Computed values

r2SCAN+rVV10 gives the (010) face of LaNiAu2 in Cmcm (14.6 Å thick film) a density of states N(E) averaged over approximately EF ± 0.2 eV of 0.569 states/eV per atom.